Calculated properties

CaMgAl4 in F-43m, No. 216, Cd_Al defect, 3.12% Cd doping
functional: DFT-r2SCAN
lattice parameter a: 7.834 Å

ScHf2Al3 in Imma
functional: DFT-PBEsol
enthalpy of formation: -0.39 eV atom⁻¹

Hf3ZrCN2(11-20) slab in R3m, No. 160, 8.0 Å thin film
functional: DFT-r2SCAN
electron work function: 3.42 eV

CdZn5S5Se in R3, No. 146, Se_Zn (q = 0) defect (site 2 of 3), 24-atom supercell, elemental reference states
functional: AM05
remark: doubtful: it includes the strain energy of another functional's geometry
E_form: 3.23 eV

Ti2NbCN2 in I4mm, No. 107, V_Ti (q = 0) defect (next to 1 C and 5 N), supercell of 54 atoms
functional: DFT-r2SCAN
average outward displacement of the defect's nearest neighbors: 0.091 Å
largest atomic shift in the host crystal: 0.113 Å

La2ScZn3Ga4 in C222, No. 21, Ag_Zn defect (4-fold site), sublattice concentration 1/9
functional: DFT-r2SCAN
lattice parameter a: 6.123 Å
b: 6.138 Å
unit cell dimension c: 11.06 Å
⟨d⟩ from the doped site to its 4 NNs: 2.762 Å
relative change in volume per atom: 0.452 %

Cr2CoGe in F-43m, No. 216
functional: DFT-PBEsol
remark: doubtful
bulk modulus B: 202 GPa

ScAuO3 in Cmmm, No. 65, V_Sc (q = 0) defect, supercell of 30 atoms
functional: BEEF-vdW
theoretical largest energy gap near the Fermi level: 0.521 eV
theoretical ε(lowest unoccupied) − ε(highest occupied): 0.000 eV

BeCdHgTe3 in Cm, No. 8, H_i (q = 0) defect, 36-atom supercell, elemental reference states
functional: DFT-PBEsol
remark: doubtful
E_form: 1.50 eV

half-Heusler TiNiSb, Co_Ni defect, sublattice concentration 1/8
functional: DFT-HSE06
electronic DOS in a window of about ±0.4 eV centered on the Fermi energy: 0.613 states/eV per atom

TaRuCu2 in I4/mmm
functional: DFT-r2SCAN
electronic DOS in a window of about ±0.4 eV centered on the Fermi energy: 0.361 states/eV per atom

CoNi3Al3(100) slab in Imm2, No. 44, 6.6 Å thin film
functional: DFT-r2SCAN
remark: doubtful
electronic DOS in a window of about ±0.2 eV centered on the Fermi energy: 0.665 states/eV per atom

Fe2Si in P-3m1, No. 164, Sb_Si defect, sublattice concentration 1/12
functional: SevenNet-0 (machine-learned potential)
substitution energy: 2.17 eV

RaI4 in P-1, Te substituting for I (site 2 of 4), 1 in 24
functional: DFT-r2SCAN
mean separation between the doped site and its nearest neighbour (NN): 2.776 Å

ZrSSe in P2/m, sheet, 4 layers
functional: vdW-DF3-opt2
CBM depth below vacuum: 5.60 eV

RhCu4Al5, (110)-cut slab, roughly 9 Å in thickness, a {310} face of the cubic parent, outermost copper substituted with cobalt
functional: MGGAC
remark: doubtful
electron work function: 4.30 eV